Simulation summary

formula & space group & case & method & remark & result \\
\hline
HfPdSb & P-62m & - & PET-OMat-S (machine-learned potential) & - & V/N 19.8 Å3/atom \\
NaSc7C6 & P1 & middle pair & PBEsol & - & shortest Na···Na pair distance d_min 3.107 Å \\
SrPdGa2 & R-3m & (11-20) surface, 8.6 Å film & r2SCAN & - & work function 3.42 eV \\
Co3Zn & R-3m & - & SevenNet-l3i5 (machine-learned potential) & - & ΔH_f -0.02 eV per atom \\
Ba2In5Ga3 & P-4m2 & - & r2SCAN & - & ΔH_f -0.49 eV per atom \\
Au5In3 & Cmcm & neutral H in an interstitial position, 32-atom host supercell & vdW-DF-cx & - & electronic density of states near the Fermi level (within about 0.4 eV) 0.318 states/eV per atom \\
La4YGa5(110) surface & P4/mmm & thickness t = 5.2 Å & r²SCAN+SOC & - & specific surface energy 0.90 J/m² \\
Rb2RhCo2S4(110) surface & Fmmm & thickness t = 9.8 Å & PBEsol & - & VBM depth below vacuum 3.56 eV \\
TiTa3Co8 & P-4m2 & neutral Ti-on-Ta antisite (next to 12 Co and 4 Ta), 24-atom simulation cell, with respect to the elemental phases & r²SCAN+rVV10 & doubtful: it includes the strain energy of another functional's geometry & defect formation energy -0.20 eV \\
Ga8NP7 & R3 & - & PBEsol & - & calculated highest occupied to lowest unoccupied eigenvalue gap 0.000 eV \\
AgBSe2 & - & slab cut parallel to the (110) plane, with a thickness of about 8 Å, orientation given in the ordered crystal's own axes & LDA & - & calculated E_g (direct) 1.558 eV \\
V2NiCu(110) surface & P4/mmm & thickness t = 3.5 Å & HSE06 & - & work function 4.04 eV \\